First-principles data

Task: estimate the DFT (PBEsol) result for the band of the symmetric Si-Cl stretch of Cl bonded to Ru and Si (mixed with the Ru-Si stretch of Si bonded to three Cl and Ru; one mode per cell) at the reacting site after the step SiCl4 → SiCl3* + Cl* on uncovered (0001) face of ruthenium (1.0 nm² cell) (remark: such values missed their lab check in r2SCAN+rVV10; the product may have lower forms).
Answer: harmonic wavenumber 401 cm-1

Task: estimate the r2SCAN meta-GGA result for an interstitial aluminum atom in Pd$_{2}$Si (dipalladium silicide) [P-62m] (remark: not checked against measurements).
Answer: solution energy (against bulk Al) -0.71 eV

Q: What does HSE06 on r²SCAN geometries give for an In atom (bonded to 5 O; to 6 O without the defect; 3.58 Å from the defect) at interstitial H (charge -1; as a hydroxyl; nearest metals Zn at 2.4 Å, Ga at 2.6 Å, In at 2.7 Å, In at 2.8 Å and Ga at 3.0 Å) in a-In–Ga–Zn–O with cation ratio In:Ga:Zn = 2:3:1 (remark: such values missed their lab check, which had only other elements; a learned potential made the glass; it may ionize in a larger cell; metals trap two of the electrons, and in HSE06 such forms are almost never as stable as charge +1)?
A: The quadrupole coupling C_Q of ¹¹⁵In is -326 MHz.

Q: What does binary-encounter-Bethe (BEB) theory on G0W0 levels//ωB97X-D3(BJ) give for gaseous C2F3Br (name: bromotrifluoroethylene) (remark: not checked against measurements)?
A: The total electron-impact ionization cross section at 70 eV is 10.1 Å², the total electron-impact ionization cross section at 100 eV is 10.3 Å², the total electron-impact ionization cross section at 200 eV is 8.86 Å², the total electron-impact ionization cross section at 500 eV is 5.57 Å² and the total electron-impact ionization cross section at 1000 eV is 3.47 Å².

Q: What does HSE06 hybrid DFT give for Cu on Zn's site next to Li on Zn's site in wurtzite ZnO [P63mc] (charge 0, spin 1, about Cs symmetry)?
A: The net spin on all the Cu atoms is 1.00 electrons, the net spin on all the Li atoms is 0.00 electrons, the net spin on all the O atoms is 0.96 electrons and the net spin on all the Zn atoms is 0.03 electrons.

Q: What does LAK on r²SCAN geometries give for an In atom (bonded to 5 O; 3.40 Å from the defect) at interstitial H (charge -1; as a hydroxyl; nearest metals Ga at 2.3 Å, Zn at 2.6 Å, In at 2.7 Å, Ga at 2.8 Å and In at 2.8 Å) in a-In–Ga–Zn–O with cation ratio In:Ga:Zn = 3:1:2 (remark: such values missed their lab check, which had only other elements; a learned potential made the glass; it may ionize in a larger cell; metals trap two of the electrons, and in HSE06 such forms are almost never as stable as charge +1)?
A: The quadrupole coupling C_Q of ¹¹⁵In is 231 MHz.

Q: What does HISS give for an interstitial boron atom in α-quartz silicon(IV) oxide (net spin 0 μB at charge +1 and 1 μB at charge 0, in a metastable form at charge 0) (remark: one charge is never the lowest (negative U); this method missed its lab check)?
A: The transition level above valence band (+1/0) is 7.50 eV and the transition level below conduction band (+1/0) is 1.47 eV.

Task: estimate the r²SCAN+rVV10 result for the reaction Si-Si + H2 → Si-H + H-Si of one molecule with one Si-Si bond in Si$_{52}$N$_{56}$H$_{16}$ model of Si-rich a-SiN:H with 13% hydrogen content (at one 2.43 Å bond picked as typical, with the attacked Si bonded to 1 H, 2 N and 1 Si, and the leaving Si to 3 N and 1 Si at angles of 91°, 98° and 145° to the bond) (remark: this method missed its lab check on reaction energies; the glass is a bond-switching model).
Answer: reaction energy (from the free gas and the empty glass, negative if favourable) 0.03 eV

Task: estimate the DFT-LDA result for a single ZrOI2 sheet adopting the NbOI2 crystal structure (optimized after seeding polar displacements) (remark: the same calculation in r2SCAN+rVV10 missed its lab check; it has no polar well).
Answer: polar displacement of the metals along the metal-oxygen chain axis 0.000 Å

Task: estimate the HSE06 (partly with r²SCAN force constants) + T-matrix result for a gold atom occupying a carbon lattice site in 4H-carborundum (4H polytype, hexagonal (h) C site, charge +3) (remark: not checked against measurements; the defect's scattering is probably a little low; a charged defect's resonance can depend on the cell's size; from a small supercell, whose images affect the defect strongly).
Answer: lowest resonant phonon-scattering frequency (sharp or broad, from the scattering phase shifts) 2.1 THz

Task: estimate the rev-vdW-DF2 result for SiH$_{3}$ on Mo(321) with 7.2 preadsorbed Br atoms per nm² (1.11 nm² cell) (remark: this method missed its lab check on clean surfaces; an adsorbed state may be short-lived).
Answer: formation energy (against SiH4(g) and H2(g)) -1.49 eV and change in adsorption energy from the clean surface (positive if weaker) 0.95 eV

Q: What does r2SCAN meta-GGA give for a Ge dangling bond (backed by three O) with added OH near the interface of nitrided GeO2 on Ge(001) (5.1 Å into the amorphous GeO2 from interface 1) (remark: one site in one model; the defect moves or rebonds away from this site; the site was built around H, so may be tight; a lower structure may be missing; not checked against measurements)?
A: The passivation reaction energy (negative if exothermic) exchanging atoms with O2 molecules and H2 molecules (Fermi level at mid-gap of Ge) is -4.06 eV and the passivation reaction energy (negative if exothermic) from H2O, releasing 1/2 H2 (Fermi level at mid-gap of Ge) is -1.57 eV.

Q: What does r²SCAN-D4//ωB97X-D3(BJ) give for the gas-phase dissociative electron attachment e⁻ + Zr(OMe)4(OMe2) → Zr(OMe)3(OMe2) + OCH3⁻ (remark: not checked against measurements)?
A: The thermochemical threshold energy at 0 K is 3.22 eV.

Task: estimate the PW6B95-D3(BJ)//ωB97X-D3(BJ) result for the protolytic elimination of HCl from InH$_{2}$Cl + H$_{2}$ to form InH$_{3}$ in the gas phase.
Answer: reaction enthalpy at 298 K 116.9 kJ/mol

Q: What does LAK on r²SCAN geometries give for an O atom (bonded to 2 Ga and 2 Zn; 2.93 Å from the defect) at an O vacancy holding two H (charge +2; as one H on metal and a hydroxyl; the missing O was bonded to 3 Ga; nearest metals Ga at 1.8 Å, Ga at 1.8 Å, Ga at 2.5 Å, Ga at 3.3 Å and Ga at 3.4 Å) in amorphous gallium-zinc oxide (5:1 Ga:Zn) (remark: such values missed their lab check; a learned potential made the glass)?
A: The quadrupole coupling C_Q of ¹⁷O is 3.67 MHz.

Q: What does LAK with a full core hole on r²SCAN geometries give for an O atom (neighbours Ga at 1.85 Å (which has 4 O), Zn at 1.97 Å (4 O), Ga at 2.09 Å (5 O), In at 2.21 Å (5 O)) in a-In–Ga–Zn–O with cation ratio In:Ga:Zn = 1:4:1 (defect-free, quenched sample 5, 1 eV broadening, energy scale calibrated to ZnO's measured peak) (remark: such values missed their lab check; a learned potential made the glass)?
A: The onset of the O K-edge absorption (where the cross-section reaches 0.25 Mb) is 532.78 eV, the centroid of the O K-edge absorption (over 528 to 548 eV) is 538.76 eV, the peak energy of the O K-edge absorption (1st of 2 peaks) is 535.2 eV and the peak energy of the O K-edge absorption (2nd of 2 peaks) is 539.8 eV.